DFT results

gallium germanium telluride (GaGeTe) [R3̄m, rhombohedral], 2D sheet, 1L nanosheet | LDA | calculated direct band gap: 1.066 eV